DFT results

Within r²SCAN, CaN3Ti2 (Immm) is found to have a Ti 3d orbital occupancy per atom of 2.4, an occupied Ti 3d band centre relative to E_F of -4.05 eV, a N 2p orbital occupancy per atom of 4.3 and an occupied N 2p band centre relative to E_F of -4.34 eV. NbPt5Ti4 (P4/mmm) was studied in r²SCAN, where its Ti 3d orbital occupancy per atom equals 2.9, its occupied Ti 3d band centre relative to E_F equals -2.16 eV, its Nb 4d orbital occupancy per atom equals 4.2, its occupied Nb 4d band centre relative to E_F equals -2.56 eV, its Pt 5d orbital occupancy per atom equals 8.9 and its occupied Pt 5d band centre relative to E_F equals -4.20 eV. Bi2CdO6 (P321) was studied in r²SCAN, where its Bi 6s orbital occupancy per atom equals 1.0, its Bi 6s-band center vs. VBM (occupied states) equals -8.63 eV, its Bi 6p orbital occupancy per atom equals 1.1, its Bi 6p-band center vs. VBM (occupied states) equals -3.59 eV, its Cd 4d orbital occupancy per atom equals 9.9 and its Cd 4d-band center vs. VBM (occupied states) equals -5.68 eV. BrI3Pt (Cc) was studied in r2SCAN+rVV10, where its Pt 5d orbital occupancy per atom equals 8.5, its Pt 5d-band center vs. VBM (occupied states) equals -4.02 eV, its I 5p orbital occupancy per atom equals 5.0, its I 5p-band center vs. VBM (occupied states) equals -2.47 eV, its Br 4p orbital occupancy per atom equals 5.4 and its Br 4p-band center vs. VBM (occupied states) equals -1.89 eV. CCrGaTi (P6_3mc) was studied in r²SCAN, where its Ga 4p orbital occupancy per atom equals 2.2, its occupied Ga 4p band centre relative to E_F equals -3.18 eV, its C 2p orbital occupancy per atom equals 3.3 and its occupied C 2p band centre relative to E_F equals -4.29 eV. Ge2In9Sr3 (Immm) was studied in r²SCAN, where its In 5s orbital occupancy per atom equals 1.2, its occupied In 5s band centre relative to E_F equals -5.52 eV, its In 5p orbital occupancy per atom equals 2.2, its occupied In 5p band centre relative to E_F equals -3.01 eV, its Ge 4s orbital occupancy per atom equals 1.6 and its occupied Ge 4s band centre relative to E_F equals -7.86 eV. Within r²SCAN, BaGa2Si2 (Pnma) is found to have a Si 3p orbital occupancy per atom of 3.1 and an occupied Si 3p band centre relative to E_F of -3.18 eV. O7Pu2Rb2 (Imma) was studied in r2SCAN+U, where its O 2p orbital occupancy per atom equals 4.5 and its O 2p-band center vs. VBM (occupied states) equals -3.03 eV. Within r²SCAN, CaRh2IrGa4 (R-3m) is found to have a Ga 4p orbital occupancy per atom of 2.2 and an occupied Ga 4p band centre relative to E_F of -3.73 eV. Ca3Ga3PtSn2 (P-62m) was studied in r²SCAN, where its Sn 5s orbital occupancy per atom equals 1.5, its occupied Sn 5s band centre relative to E_F equals -7.18 eV, its Sn 5p orbital occupancy per atom equals 3.5 and its occupied Sn 5p band centre relative to E_F equals -1.91 eV. C26H26Cu2N8O8 (P-1) was studied in r2SCAN+rVV10, where its Cu 3d orbital occupancy per atom equals 9.3, its Cu 3d-band center vs. VBM (occupied states) equals -2.26 eV, its C 2p orbital occupancy per atom equals 2.6, its C 2p-band center vs. VBM (occupied states) equals -5.60 eV, its O 2p orbital occupancy per atom equals 4.7 and its O 2p-band center vs. VBM (occupied states) equals -3.70 eV. Within r2SCAN+U, F6MoNa3 (P2_1/c) is found to have a Mo 4d orbital occupancy per atom of 3.9, a Mo 4d-band center vs. VBM (occupied states) of -2.41 eV, a F 2p orbital occupancy per atom of 5.7 and a F 2p-band center vs. VBM (occupied states) of -4.14 eV. Within r²SCAN, NiPtSc2 (Amm2) is found to have a Sc 3d orbital occupancy per atom of 1.8, an occupied Sc 3d band centre relative to E_F of -2.23 eV, a Ni 3d orbital occupancy per atom of 8.9, an occupied Ni 3d band centre relative to E_F of -1.69 eV, a Pt 5d orbital occupancy per atom of 9.0 and an occupied Pt 5d band centre relative to E_F of -3.94 eV. Li2OSbSc (P4/mmm) was studied in r²SCAN, where its O 2p orbital occupancy per atom equals 5.2 and its occupied O 2p band centre relative to E_F equals -4.56 eV. Within r²SCAN, AgRhSr2 (Amm2) is found to have a Rh 4d orbital occupancy per atom of 9.0, an occupied Rh 4d band centre relative to E_F of -1.08 eV, an Ag 4d orbital occupancy per atom of 9.9 and an occupied Ag 4d band centre relative to E_F of -4.90 eV. Within r²SCAN, Y2O2(CN2) (yttrium oxycyanamide) (P6_3/mmc) is found to have an Y 4d orbital occupancy per atom of 1.2, an Y 4d-band center vs. VBM (occupied states) of -2.82 eV, a C 2p orbital occupancy per atom of 1.9, a C 2p-band center vs. VBM (occupied states) of -4.53 eV, an O 2p orbital occupancy per atom of 4.9 and an O 2p-band center vs. VBM (occupied states) of -2.08 eV. La4NiZn (F-43m) was studied in r²SCAN, where its Zn 3d orbital occupancy per atom equals 10 and its occupied Zn 3d band centre relative to E_F equals -6.98 eV. Cr3O8Tl (C2/m) was studied in r2SCAN+U, where its O 2p orbital occupancy per atom equals 4.7 and its O 2p-band center vs. VBM (occupied states) equals -3.08 eV. Within r²SCAN, K3NS2O6·H2O (P-1) is found to have a S 3p orbital occupancy per atom of 1.3, a S 3p-band center vs. VBM (occupied states) of -6.61 eV, an O 2p orbital occupancy per atom of 5.0 and an O 2p-band center vs. VBM (occupied states) of -3.15 eV. Within r2SCAN+rVV10, ordered KI0.25Cl0.75 (Cmmm) is found to have a K 3p orbital occupancy per atom of 6.0, a K 3p-band center vs. VBM (occupied states) of -12.01 eV, an I 5p orbital occupancy per atom of 5.7, an I 5p-band center vs. VBM (occupied states) of -0.55 eV, a Cl 3p orbital occupancy per atom of 5.8 and a Cl 3p-band center vs. VBM (occupied states) of -1.46 eV. Within r²SCAN, La2O2Sc4Sn3 (I4/mmm) is found to have a Sn 5s orbital occupancy per atom of 1.4, an occupied Sn 5s band centre relative to E_F of -7.59 eV, a Sn 5p orbital occupancy per atom of 3.2, an occupied Sn 5p band centre relative to E_F of -2.04 eV, an O 2p orbital occupancy per atom of 5.0 and an occupied O 2p band centre relative to E_F of -5.49 eV. EuGeSe4Sr (Ama2) was studied in r2SCAN+rVV10, where its Eu 5d orbital occupancy per atom equals 1.3, its Eu 4f orbital occupancy per atom equals 7.0, its Eu 4f-band center vs. VBM (occupied states) equals -0.07 eV, its Ge 4s orbital occupancy per atom equals 1.3, its Ge 4s-band center vs. VBM (occupied states) equals -10.78 eV and its Ge 4p orbital occupancy per atom equals 2.2. Within r²SCAN, Ba2PdPt2 (Immm) is found to have a Ba 5p orbital occupancy per atom of 6.0, an occupied Ba 5p band centre relative to E_F of -13.67 eV, a Pd 4d orbital occupancy per atom of 9.5, an occupied Pd 4d band centre relative to E_F of -2.47 eV, a Pt 5d orbital occupancy per atom of 9.3 and an occupied Pt 5d band centre relative to E_F of -2.73 eV. Within r²SCAN, CuGaIn (P4/nmm) is found to have a Ga 4s orbital occupancy per atom of 1.2, an occupied Ga 4s band centre relative to E_F of -6.16 eV, a Ga 4p orbital occupancy per atom of 2.1 and an occupied Ga 4p band centre relative to E_F of -3.48 eV. Within r2SCAN+rVV10, Br2CeGePr (P3m1) is found to have a Ce 5d orbital occupancy per atom of 1.8, a Ce 5d-band center vs. VBM (occupied states) of -2.64 eV, a Ce 4f orbital occupancy per atom of 1.2, a Ce 4f-band center vs. VBM (occupied states) of -0.11 eV, a Pr 5d orbital occupancy per atom of 1.9 and a Pr 5d-band center vs. VBM (occupied states) of -2.53 eV. Within r2SCAN+rVV10, RhSe6Ta2 (C2/m) is found to have a Rh 4d orbital occupancy per atom of 8.1, an occupied Rh 4d band centre relative to E_F of -2.07 eV, a Ta 5d orbital occupancy per atom of 3.8, a Se 4p orbital occupancy per atom of 4.3 and an occupied Se 4p band centre relative to E_F of -3.08 eV. Within r²SCAN, BaGa4Ni6 (P-6m2) is found to have a Ba 5p orbital occupancy per atom of 5.9, an occupied Ba 5p band centre relative to E_F of -12.94 eV, a Ni 3d orbital occupancy per atom of 8.9, an occupied Ni 3d band centre relative to E_F of -1.81 eV, a Ga 4s orbital occupancy per atom of 1.3 and an occupied Ga 4s band centre relative to E_F of -6.79 eV. AgAlMg14 (P4/mmm) was studied in r²SCAN, where its Ag 4d orbital occupancy per atom equals 9.9, its occupied Ag 4d band centre relative to E_F equals -5.23 eV, its Al 3p orbital occupancy per atom equals 3.6 and its occupied Al 3p band centre relative to E_F equals -2.59 eV. In2O7Sn2 (Fd-3m) was studied in r²SCAN, where its In 5s orbital occupancy per atom equals 0.6, its In 5s-band center vs. VBM (occupied states) equals -4.99 eV, its In 5p orbital occupancy per atom equals 0.7, its In 5p-band center vs. VBM (occupied states) equals -3.27 eV, its Sn 5s orbital occupancy per atom equals 0.6 and its Sn 5s-band center vs. VBM (occupied states) equals -6.50 eV. Within r²SCAN, Lu5Ir3 (P63/mcm) is found to have a Lu 5d orbital occupancy per atom of 2.1, an occupied Lu 5d band centre relative to E_F of -2.76 eV, a Lu 4f orbital occupancy per atom of 14, an occupied Lu 4f band centre relative to E_F of -4.84 eV, an Ir 5d orbital occupancy per atom of 8.1 and an occupied Ir 5d band centre relative to E_F of -2.76 eV. Within r2SCAN+U, FMnO4S (C2/c) is found to have a Mn 3d orbital occupancy per atom of 4.8, a Mn 3d-band center vs. VBM (occupied states) of -3.93 eV, a S 3p orbital occupancy per atom of 1.2, a S 3p-band center vs. VBM (occupied states) of -6.97 eV, an O 2p orbital occupancy per atom of 4.9 and an O 2p-band center vs. VBM (occupied states) of -3.74 eV. Within r2SCAN+rVV10, C30H32N4O2S2 (P-1) is found to have a C 2p orbital occupancy per atom of 2.8, a C 2p-band center vs. VBM (occupied states) of -5.03 eV, a H 1s orbital occupancy per atom of 0.7, a H 1s-band center vs. VBM (occupied states) of -5.93 eV, an O 2p orbital occupancy per atom of 4.3 and an O 2p-band center vs. VBM (occupied states) of -5.42 eV.